formula, space group, system, experiment, method, result
tetragonal TiBaO3, P4mm, -2.4% biaxial strain in the (110) plane, "unstrained TiBaO3 (perovskite, P4mm): density 6.02 g/cm³; unstrained TiBaO3 (tetragonal perovskite, P4mm): a = 3.99, c = 4.03 Å (298 K, diffraction)", r2SCAN, cell parameter a 3.950 angstrom; unit-cell parameter c 4.014 angstrom; theoretical density 6.187 g/cm3; mean distance to the closest neighbouring atom 2.080 angstrom
Pb3Sr2GeSb3As, Cm, -, -, PBEsol, mean atomic volume 30.9 Å^3/atom
benitoite-type BaSi4O9, -, -, -, r2SCAN, cell parameter a 6.511 angstrom; unit-cell parameter c 9.376 angstrom; theoretical density 3.798 g/cm3; mean distance to the closest neighbouring atom 1.707 angstrom; avg. distance from Ba to its 6 NNs 2.767 angstrom
MgSiAs2, Cm, -, -, PET-MAD-S 1.6 (machine-learned potential), mean atomic volume 23.6 Å^3/atom